First-principles data

| crystal | space group | case | functional | result | lab value |
|---|---|---|---|---|---|
| monoclinic Pd3Ti2 | C2/m, No. 12 | - | DFT-r2SCAN | lattice constant a 8.767 Å; lattice constant b 3.770 Å; lattice constant c 6.232 Å; density 9.044 g/cm³; mean distance to the nearest neighbour 2.663 Å; β of the conventional cell 132.3 ° | - |
| triclinic AgO2F6 | P-1, No. 2 | at 1 GPa | r²SCAN+D3(BJ) | lattice constant a 4.867 Å; lattice constant b 4.930 Å; lattice constant c 4.990 Å; density 3.814 g/cm³; mean distance to the nearest neighbour 1.722 Å; mean distance from the Ag site to its 6 nearest neighbours 1.891 Å | - |
| hexagonal Zn2CuMg | P63/mmc, No. 194 | - | DFT-r2SCAN | lattice constant a 4.183 Å; lattice constant c 8.117 Å; density 5.904 g/cm³; mean distance to the nearest neighbour 2.559 Å | - |
| rutile tungsten(IV) oxide | - | - | DFT-r2SCAN | lattice constant a 4.967 Å; lattice constant c 2.672 Å; density 10.87 g/cm³; mean distance to the nearest neighbour 1.965 Å; mean distance from W to its 6 nearest neighbours 2.018 Å | WO2 (δ, P21/c): density 10.82 g/cm³ (theoretical (X-ray) density) |